r2SCAN run on wolframite-type MgWO4 (P2/c), -0.5% uniaxial strain along [010] finished: mean electron mass = 2.42 electron masses
GLLB-SC run on MgHgZnSe3 (Imm2) finished: mean electron mass = 0.12 electron masses
GLLB-SC run on zinc metagermanate ilmenite finished: mean electron mass = 0.28 electron masses
PBEsol run on CdPbSe2 (P3m1) finished: mean electron mass = 0.21 electron masses
LDA run on Li2Ge2Se3 (C2/m) finished: mean electron mass = 0.28 electron masses
TASK run on calcium borophosphate (P3_221) (remark: doubtful) finished: mean electron mass = 0.84 electron masses
rVV10 run on carbon dioxide (Pbcn), at p = 6 GPa finished: mean electron mass = 0.87 electron masses
rev-vdW-DF2 run on InSbSSe2 (P3m1) finished: mean electron mass = 0.15 electron masses
PBEsol run on Ga3AlSe4Te2 (Cm) finished: mean electron mass = 0.13 electron masses
PBEsol run on hafnium zirconate (P4/nmm) finished: mean electron mass = 0.85 electron masses
r2SCAN run on Ga4In3P6As (R3m), (0001)-plane biaxial strain: +3%, cell clamped out of plane finished: mean electron mass = 0.08 electron masses
r2SCAN+rVV10+SOC run on C18H14O2Se2 (P-1), -0.75% biaxial strain in the (010) plane (remark: doubtful) finished: mean electron mass = 1.10 electron masses
HSE06+D3 run on C16H4Cl4N4 (P-1), at p = 4 GPa finished: mean electron mass = 1.32 electron masses
HSE06 run on Zn2Cd2MgO5 (Cm) finished: mean electron mass = 0.24 electron masses
optB88-vdW run on AlCoCl6 (C2/c) (remark: doubtful) finished: mean electron mass = 3.70 electron masses
PBEsol run on Pb2GeS3 (Amm2), fixed Pb2SnS3 cell finished: mean electron mass = 0.21 electron masses